With DFT-HSE06, we obtain for an aluminum vacancy paired with aluminum-site magnesium (V_Al–Mg_Al) in wurtzite AlN (space group No. 186) (charge -1, spin 3/2, about Cs symmetry, nucleus: Al with 4 N at 1.83 to 1.90 Å, 3.88 Å from the atom with the most spin, mean of 2 alike) a ²⁷Al quadrupolar coupling constant of -6.64 MHz, an asymmetry parameter of the electric-field-gradient (EFG) tensor of 0.66, a spin density integrated over the atom's Voronoi cell of 0.003 electrons, a l = 0 projected spin population in the atom's PAW sphere of -0.003 electrons, a PAW-sphere p spin population of the atom of -0.004 electrons and a Nd↑ − Nd↓ in the atom's PAW sphere of 0.004 electrons.
Calculations on an oxygen vacancy paired with aluminum-site hafnium (V_O–Hf_Al) in θ-Al2O3 (charge 0, spin 1/2, on the Al site with 6 O at a mean 1.93 Å and the O site with 3 Al at a mean 1.79 Å, about Cs symmetry, nucleus: Al with 3 O at 1.78 to 1.83 Å, 2.86 Å from the atom with the most spin, mean of 2 alike) with PBEsol on HSE06 geometries yield a ²⁷Al quadrupolar coupling constant of 5.47 MHz and a spin density integrated over the atom's Voronoi cell of 0.138 electrons.